With rev-vdW-DF2, we obtain for monoclinic B12GeC2 in Cm (+1.2% uniaxial strain along [001]) (remark: doubtful) a m_h* (harmonic average over directions) of 0.694 m_0.